Simulation summary

[DFT (LDA)] PdPt3Te4 (space group C2/m) (remark: doubtful: it includes the strain energy of another functional's geometry): ΔH_mix relative to PdTe (P63/mmc) and PtTe (P63/mmc) = -2.725 meV atom⁻¹